First-principles data

[r2SCAN] trigonal La₂IrBr₂ in No. 164: net moment = 0.00 μB/atom
[r2SCAN] (21̄1̄3) rhombohedral Pb₂GaTaO₆ surface in No. 146: surface energy = 0.96 J/m2
[HSE06] Nb2WO8 in Pmmn: computed band gap = 3.07 eV
[r²SCAN, with faces that a learned potential relaxed and DFT didn't] monoclinic RbY₃(CN₂)₅ in No. 11: formation energy of a 5 nm particle, from slabs that a learned potential relaxed and DFT didn't = -0.806 eV per atom
[r2SCAN] monoclinic W₆O₁₇ in No. 10: bulk modulus = 172 GPa
[r2SCAN] (111) cubic NiAu₇ surface in No. 225 (remark: on the NiAu3 side of (111), next to Au and Ni): barrier to splitting adsorbed H2 in r2SCAN = 0.28 eV, transition-state energy for splitting H2 in r2SCAN = -0.22 eV, energy of H2's fragments side by side in r2SCAN = -0.48 eV
[r²SCAN+rVV10] (101) tetragonal ordered GaSb₀.₇₅As₀.₂₅ surface in No. 121: surface energy = 0.84 J/m2
[r2SCAN] monoclinic Sr₂Ga₂O₅ in No. 14: shear modulus = 25 GPa, Young's modulus = 65 GPa
[HSE06] Sr7W5O22 in P-1: computed least direct gap = 4.21 eV, density = 5.79 g/cm³
[r²SCAN+rVV10] triclinic Rh₂IrS₄ in No. 2, spin-restricted: computed band gap = 0.00 eV
[r²SCAN+rVV10] tetragonal GdAg₈Hg₁₅BeB₇Se₃₂ in No. 81: energy of formation = -0.24 eV/atom
[HSE06] monoclinic NaLi₃Mg₄Sb₄O₁₆ in No. 5: computed band gap = 4.74 eV
[r²SCANh] YAl3S6 in R3: computed band gap = 3.20 eV
[r²SCAN+rVV10] triclinic Mg₈Hg₂AlMoTe₁₂ in No. 1: largest atomic moment = 3.18 μB, magnetisation = 0.00 T, lead of parallel spins over the best other order = -3 meV per magnetic atom
[r2SCAN] (001) monoclinic SnIr₂Te₂S surface in No. 14 (remark: on (001), next to Ir): barrier to splitting adsorbed CH4 in r2SCAN = 0.40 eV, barrier to splitting gaseous CH4 in r2SCAN = 0.27 eV, transition-state energy for splitting CH4 in r2SCAN = 0.27 eV
[r2SCAN] monoclinic Zn₂₃PdO₂₄ in No. 12: volume = 9.8 Å³/atom
[r2SCAN] hexagonal ZrTa₂AlC₂ in No. 194: density = 10.02 g/cm³, energy above competing phases = 6 meV/atom, cohesive energy = 7.48 eV/atom, states at Fermi level = 0.24 per eV per atom
[HSE06] Ca7PbCu8O16 in P4/mmm: computed band gap = 1.99 eV
[r2SCAN] (103) tetragonal SmFe₂Si₂ surface in No. 139: work function = 3.80 eV
[r²SCAN+rVV10] trigonal EuZnIn₁₂Se₇S₇ in No. 143: density = 4.55 g/cm³, energy above competing phases = 193 meV/atom, cohesive energy = 3.36 eV/atom
[r2SCAN] trigonal RhAuIn₃ in No. 156: net moment = 0.00 μB/atom
[r2SCAN] (0001) rhombohedral Zr₅N₆ surface in No. 166: surface energy = 0.03 J/m2
[r²SCAN+rVV10] rhombohedral Y₄N₃ in No. 166: density = 5.48 g/cm³, energy above competing phases = 20 meV/atom, cohesive energy = 6.26 eV/atom, states at Fermi level = 0.22 per eV per atom
[r2SCAN] monoclinic Sc₃SiSe₂ in No. 15, neutral selenium vacancy: change of the net moment by a vacancy = 0.00 μB
[HSE06] monoclinic Ag₂CdSnSe₂S₂ in No. 7: computed band gap = 1.32 eV
[r²SCAN+rVV10, against HSE06's band edges] cubic ordered In₀.₇₅Al₀.₂₅Sb in No. 215, interstitial hydrogen atom: defect's deepest level, from the nearer band edge = 0.39 eV, defect's donor level, below the conduction-band bottom = 0.45 eV, defect's acceptor level, above the valence-band top = 0.39 eV, formation energy of interstitial H⁺ at the valence-band top = 1.46 eV
[r2SCAN] (110) orthorhombic KSrSiTe₃ surface in No. 63: surface energy = 0.31 J/m2
[r²SCAN+U] orthorhombic LiCrVO₄ in No. 74: shear modulus = 68 GPa, Young's modulus = 174 GPa
[r2SCAN] (210) cubic PdSnTe surface in No. 198: work function = 4.76 eV
[r²SCAN+U] monoclinic Cr₄Sb₂O₉ in No. 15: energy of formation = -2.04 eV/atom
[the study of adsorption in BEEF-vdW (on RPBE's structures)] (0001) trigonal TlNiCo₂S₆ surface in No. 162, slab: large: spread of the adsorption energy of H over BEEF-vdW's ensemble = 0.09 eV, spread of the adsorption energy of CO over BEEF-vdW's ensemble = 0.11 eV, spread of the adsorption energy of H less that of CO over BEEF-vdW's ensemble = 0.13 eV
[r2SCAN] K3PO4 in Pnma: mean surface energy of the equilibrium shape = 0.43 J/m², share of the equilibrium shape on its main form of face = 45 %, flatness of the equilibrium shape = 1.1, elongation of the equilibrium shape = 1.06, sphericity of the equilibrium shape = 0.92, formation energy of a 5 nm particle = -2.334 eV per atom